First-principles data

a-InGaZnO4 cooled at a rate of 3 × 10¹² K/s, O atom (bonded to 1 In, 1 Ga and 2 Zn; to 1 In, 1 Ga and 1 Zn without the defect; 3.87 Å from the defect) at an O vacancy holding two H (charge +2; as one H on metal and a hydroxyl; the missing O was bonded to 2 In, 1 Ga and 1 Zn; nearest metals Ga at 1.9 Å, Zn at 2.1 Å, In at 2.3 Å, In at 2.5 Å and Zn at 3.3 Å)
functional: DFT (r2SCAN)
remark: not checked against measurements; a learned potential made the glass; without the cell's charged background, about 0.2 eV higher per unit of positive charge; with the core hole its sign may differ
initial-state O 1s binding energy relative to the average for oxygen in the defect-free film: -0.58 eV
initial-state contribution to the O 1s binding energy shift, referenced to the same atom with no defect present: 0.07 eV